First-principles data

Q: What does SCAN give for InAlSbAs (P3m1) (remark: doubtful: the gap is so narrow that the bands may be inverted)?
A: The hole mass (harmonic mean over directions) is 0.088 m_e.

Task: estimate the AK13 result for SOI₂ (P2₁/m).
Answer: hole mass (harmonic mean over directions) 0.812 m_e

Q: What does DFT (r2SCAN) give for Zn₃SnHg₂S₆ (P1) (remark: doubtful)?
A: The hole mass (harmonic mean over directions) is 1.432 m_e.

Q: What does rev-vdW-DF2 give for BSe (R-3m) (at 1 GPa)?
A: The hole mass (harmonic mean over directions) is 0.505 m_e.

Task: estimate the DFT-PBEsol result for Pb₃P₂Se₆ (P3̄) (uniaxial ε_[11̄00] = +2%, ε⊥ = 0).
Answer: hole mass (harmonic mean over directions) 0.274 m_e, energy relative to the unstrained cell 1.628 meV/atom and uniaxial stress, positive in tension 0.980 GPa

Q: What does WC give for CaGe₄O₉ (C2) (remark: doubtful)?
A: The hole mass (harmonic mean over directions) is 4.572 m_e.

Task: estimate the DFT-PBEsol result for Li₂TlNbO₄ (I4̄2m) (remark: doubtful).
Answer: hole mass (harmonic mean over directions) 2.690 m_e

Task: estimate the r2SCAN+D3(BJ) result for CIN (Pmmn) (remark: doubtful).
Answer: hole mass (harmonic mean over directions) 1.150 m_e

Q: What does MS1 give for SrPbH₂O₂ClBr (P3m1) (+0.8% [112̄0] uniaxial strain)?
A: The hole mass (harmonic mean over directions) is 1.830 m_e, the energy relative to the unstrained cell is 0.115 meV/atom and the uniaxial stress, positive in tension is 0.336 GPa.

Q: What does r2SCAN+D3(BJ) give for C₄H₁₀Se (P1)?
A: The hole mass (harmonic mean over directions) is 3.584 m_e.

Q: What does AM05 give for PbB₂Te₄ (I422)?
A: The hole mass (harmonic mean over directions) is 0.311 m_e.

Task: estimate the DFT (r2SCAN) result for ordered Ga₀.₇₅Al₀.₂₅As (Cm).
Answer: hole mass (harmonic mean over directions) 0.182 m_e

Task: estimate the DFT-PBEsol result for In3Ga2AlP6 (Pm) (at 1.5 GPa).
Answer: hole mass (harmonic mean over directions) 0.224 m_e

Q: What does DFT (r2SCAN) give for AgAlSiO₄ (I4̄) (remark: doubtful)?
A: The hole mass (harmonic mean over directions) is 4.759 m_e.

Q: What does HLE17 give for Mg₂HgS₂Te (Cmc2₁) (remark: doubtful)?
A: The hole mass (harmonic mean over directions) is 2.673 m_e.

Task: estimate the rVV10 result for C₂H₁₈CdN₂O₁₂S₂ (P1̄) (pressure: 1 GPa) (remark: doubtful).
Answer: hole mass (harmonic mean over directions) 3.854 m_e